{"compound": "amorphous In-Zn oxide (In:Zn = 1:3)", "system": "O atom (bonded to 1 In and 3 Zn at 1.88 to 2.21 Å), defect-free, quenched sample 3", "method": "HSE06 on r2SCAN geometries", "remark": "such values missed their lab check; a learned potential made the glass", "C_Q(¹⁷O) [MHz]": -2.95}
{"compound": "amorphous InGaZnO4 (cooled at 3 K/ps)", "system": "O atom (bonded to 1 In and 2 Ga; 2.63 Å from the defect) at an O vacancy holding two H (charge 0; as two H on metals; the missing O was bonded to 2 In and 1 Ga; nearest metals Ga at 1.9 Å, In at 2.0 Å, In at 2.5 Å, Zn at 3.1 Å and Ga at 3.4 Å)", "method": "LAK on r2SCAN geometries", "remark": "such values missed their lab check; a learned potential made the glass", "C_Q(¹⁷O) [MHz]": 5.07}
{"compound": "amorphous mixed oxide of indium, gallium and zinc in the atomic proportions 1:1:2", "system": "O atom (bonded to 1 In and 3 Zn; 3.09 Å from the defect) at an O vacancy (charge 0; the missing O was bonded to 1 In and 3 Zn; nearest metals In at 1.6 Å, Zn at 1.8 Å, Zn at 2.3 Å, Zn at 2.4 Å and Ga at 3.6 Å)", "method": "LAK on r2SCAN geometries", "remark": "such values missed their lab check; a learned potential made the glass", "C_Q(¹⁷O) [MHz]": 1.85}
{"compound": "amorphous mixed oxide of indium, gallium and zinc in the atomic proportions 2:1:2", "system": "O atom (bonded to 1 Ga and 2 Zn at 1.80 to 2.01 Å), quenched structure 3, no defects", "method": "LAK on r2SCAN geometries", "remark": "such values missed their lab check; a learned potential made the glass; the sign means little, as η is near 1", "C_Q(¹⁷O) [MHz]": 3.05}
{"compound": "amorphous In-Ga-O with In:Ga = 3:1", "system": "O atom (bonded to 3 In and 1 Ga; 3.97 Å from the defect) at interstitial H (charge +1; as a hydroxyl; nearest metals In at 2.5 Å, In at 2.7 Å, In at 2.7 Å, In at 2.9 Å and In at 3.0 Å)", "method": "r2SCAN", "remark": "such values missed their lab check; a learned potential made the glass; includes a lasting rearrangement of the glass", "C_Q(¹⁷O) [MHz]": 2.18, "quadrupole asymmetry parameter η": 0.86}
{"compound": "Ga₂O₃ in the amorphous phase", "system": "O atom (bonded to 3 Ga; 2.65 Å from the defect) at interstitial H (charge -1; as H on metal; nearest metals Ga at 1.6 Å, Ga at 2.0 Å, Ga at 2.7 Å, Ga at 2.8 Å and Ga at 3.2 Å)", "method": "r2SCAN", "remark": "such values missed their lab check; a learned potential made the glass; usually not the lowest form at this charge", "C_Q(¹⁷O) [MHz]": 5.37, "quadrupole asymmetry parameter η": 0.12}
{"compound": "amorphous In-Ga-O with In:Ga = 1:1", "system": "O atom (bonded to 3 In and 1 Ga; 2.93 Å from the defect) at interstitial H (charge +1; as a hydroxyl; nearest metals Ga at 2.5 Å, Ga at 2.6 Å, In at 2.7 Å, In at 3.0 Å and In at 3.0 Å)", "method": "HSE06 on r2SCAN geometries", "remark": "such values missed their lab check; a learned potential made the glass", "C_Q(¹⁷O) [MHz]": 3.20}
{"compound": "amorphous In-Zn oxide (In:Zn = 1:1)", "system": "O atom (bonded to 2 In and 2 Zn; 2.68 Å from the defect) at an O vacancy (charge 0; the missing O was bonded to 2 In and 1 Zn; nearest metals In at 1.7 Å, Zn at 2.0 Å, In at 2.2 Å, In at 3.1 Å and Zn at 3.8 Å)", "method": "LAK on r2SCAN geometries", "remark": "such values missed their lab check; a learned potential made the glass", "C_Q(¹⁷O) [MHz]": 3.68}
{"compound": "amorphous mixed oxide of indium, gallium and zinc in the atomic proportions 1:3:2", "system": "O atom (bonded to 2 Ga and 1 Zn; 2.84 Å from the defect) at an O vacancy holding one H (charge +1; as H on metal; the missing O was bonded to 3 Ga; nearest metals Ga at 1.7 Å, Ga at 2.0 Å, Ga at 2.2 Å, Ga at 3.5 Å and Ga at 3.5 Å)", "method": "LAK on r2SCAN geometries", "remark": "such values missed their lab check; a learned potential made the glass", "C_Q(¹⁷O) [MHz]": 4.69}
{"compound": "amorphous In-Ga-Zn oxide (In:Ga:Zn = 2:1:1)", "system": "O atom (bonded to 2 In and 2 Zn at 1.91 to 2.28 Å), defect-free, quenched sample 1", "method": "r2SCAN with semicore states", "remark": "such values missed their lab check; a learned potential made the glass; the sign means little, as η is near 1", "C_Q(¹⁷O) [MHz]": 2.18}
{"compound": "amorphous mixed oxide of indium, gallium and zinc in the atomic proportions 1:3:6", "system": "O atom (bonded to 2 In and 1 Zn; 3.27 Å from the defect) at an O vacancy holding two H (charge 0; as two H on metals; the missing O was bonded to 1 In, 1 Ga and 1 Zn; nearest metals Ga at 2.2 Å, Zn at 2.2 Å, In at 2.3 Å, Zn at 3.3 Å and Zn at 3.5 Å)", "method": "LAK on r2SCAN geometries", "remark": "such values missed their lab check; a learned potential made the glass", "C_Q(¹⁷O) [MHz]": 3.98}
{"compound": "amorphous Ga-Zn oxide (Ga:Zn = 1:5)", "system": "O atom (bonded to 2 Ga and 1 Zn; 3.10 Å from the defect) at an O vacancy holding one H (charge -1; as H on metal; the missing O was bonded to 1 Ga and 2 Zn; nearest metals Zn at 1.8 Å, Zn at 2.1 Å, Zn at 2.7 Å, Zn at 2.7 Å and Ga at 2.9 Å)", "method": "r2SCAN", "remark": "such values missed their lab check; a learned potential made the glass; metals trap two of the electrons, and in HSE06 such forms are almost never as stable as charge +1", "C_Q(¹⁷O) [MHz]": 4.54, "quadrupole asymmetry parameter η": 0.34}
{"compound": "amorphous Ga-Zn-O with Ga:Zn = 5:1", "system": "O atom (bonded to 3 Ga; to 4 Ga without the defect; 3.98 Å from the defect) at interstitial H (charge -1; as a hydroxyl; nearest metals Ga at 2.3 Å, Ga at 2.4 Å, Ga at 2.4 Å, Ga at 2.9 Å and Ga at 3.0 Å)", "method": "LAK on r2SCAN geometries", "remark": "such values missed their lab check; a learned potential made the glass; metals trap two of the electrons, and in HSE06 such forms are almost never as stable as charge +1", "C_Q(¹⁷O) [MHz]": 5.72}
{"compound": "In₂O₃ in the amorphous phase", "system": "O atom (bonded to 4 In; 3.52 Å from the defect) at an O vacancy (charge +2; the missing O was bonded to 4 In; nearest metals In at 2.1 Å, In at 2.2 Å, In at 2.3 Å, In at 2.7 Å and In at 3.5 Å)", "method": "LAK on r2SCAN geometries", "remark": "such values missed their lab check; a learned potential made the glass; the structure isn't a minimum in HSE06; includes a lasting rearrangement of the glass; the sign means little, as η is near 1", "C_Q(¹⁷O) [MHz]": -2.88}
{"compound": "amorphous In-Zn oxide (In:Zn = 1:5)", "system": "O atom (bonded to 1 In and 3 Zn at 1.95 to 2.19 Å), defect-free, quenched sample 2", "method": "LAK on r2SCAN geometries", "remark": "such values missed their lab check; a learned potential made the glass", "C_Q(¹⁷O) [MHz]": -2.40}
{"compound": "amorphous mixed oxide of indium, gallium and zinc in the atomic proportions 4:2:3", "system": "O atom (bonded to 2 Ga and 1 Zn; 2.69 Å from the defect) at interstitial H (charge -1; as H on metal; nearest metals In at 1.8 Å, Ga at 2.3 Å, Ga at 2.7 Å, Zn at 2.8 Å and Zn at 3.0 Å)", "method": "LAK on r2SCAN geometries", "remark": "such values missed their lab check; a learned potential made the glass; usually not the lowest form at this charge", "C_Q(¹⁷O) [MHz]": 5.12}